KClO3 in Pnma, (011)-oriented surface, O termination above O and Cl, from the bulk band edges by DFT (r2SCAN) -> ionization energy 6.88 eV
Ga7AlSb8 in F-43m, (110)-oriented surface, Ga4Sb4 termination above Ga3AlSb4, from the bulk band edges by hybrid DFT (HSE06) -> ionization energy 4.85 eV
monoclinic PrSc3(BO3)4, (001)-oriented surface, O termination above O and B, from the bulk band edges by hybrid DFT (HSE06) (remark: 4f levels left out) -> ionization energy 7.99 eV
parakeldyshite (Na2ZrSi2O7) in P-1, (011) surface, ending in Na over O, from the bulk band edges by hybrid DFT (HSE06) -> ionization energy 7.21 eV
YMnAlO5 in Pbam, (101)-oriented surface, half a layer of O termination above half a layer of Al, half a layer of Al, YO4, half a layer of O and 2 Mn, from the bulk band edges by hybrid DFT (HSE06) -> ionization energy 7.59 eV
NaNiF3 in Pnma, (001)-oriented surface, 2 F termination above F, from the bulk band edges by r²SCAN+U -> ionization energy 7.49 eV
Ca2FeGaO5 in Pnma, (001)-oriented surface, 2 O termination above O, from the bulk band edges by hybrid DFT (HSE06) -> ionization energy 6.31 eV
Ba3Te4O11 in P-1, (001) surface, ending in Te over BaO3, from the bulk band edges by DFT (r2SCAN) -> ionization energy 5.18 eV
La2ZnIrO6 in P21/c, (010) surface, ending in half a plane of O over half a plane of O, La, O, ZnIr, O, La, 2 O, 2 O and La, from the bulk band edges by DFT (r2SCAN) -> ionization energy 4.35 eV
Ba2BiSbO6 in C2/m, (20-1) surface, ending in half a plane of Bi over BaO2, from the bulk band edges by DFT (r2SCAN) -> ionization energy 3.49 eV
Sr2VO4 in Pna21, (100)-oriented surface, O termination above Sr, SrO, SrO, VO, O, O, VO, SrO, SrO, Sr, O, SrO2, V, O, O, V and SrO, from the bulk band edges by hybrid DFT (HSE06) (remark: The ionisation energy lies outside the usual range, so it may be wrong) -> ionization energy 2.69 eV
SrPdO3 in C2221, (010)-oriented surface, half a layer of Sr2O2 termination above 2 O, from the bulk band edges by DFT (r2SCAN) -> ionization energy 4.83 eV